DFT results

With LDA (VWN), we obtain for NiAs-type chromium monotelluride [P63/mmc] (+5.4% shear strain between [1-100] and [0001]) a density of electronic states g(E) within roughly 0.2 eV on either side of the Fermi level of 0.680 states/eV per atom, a spin polarization near EF of 38.25 % and a largest atomic spin magnetic moment of 3.493 μ_B. In experiments on unstrained CrTe (NiAs type, P63/mmc), the ordered moment is 2.45 μB (for Cr).
With GGA-PBEsol, we obtain for a sheet of TaW2S3Se3 a density of electronic states g(E) within roughly 0.2 eV on either side of the Fermi level of 0.386 states/eV per atom.
Calculations on orthorhombic HfWO4 [Cmmm] (-0.5% biaxial strain in the (001) plane) with r2SCAN+rVV10 yield a density of electronic states g(E) within roughly 0.2 eV on either side of the Fermi level of 0.744 states/eV per atom.
Calculations on ZrWMo2N4 [P2/m] (-1% biaxial strain in the (010) plane) with GGA-PBEsol yield a density of electronic states g(E) within roughly 0.2 eV on either side of the Fermi level of 0.436 states/eV per atom, a strain energy of 4.692 meV/atom and a mean biaxial stress (tension positive) of -7.002 GPa.